Computed values

r2SCAN predicts that Ca2AlF7 (Pnma) has a mean net atomic charge of Ca from Bader analysis of 1.71 e, a mean net atomic charge of Al from Bader analysis of 2.64 e and a mean net atomic charge of F from Bader analysis of -0.87 e.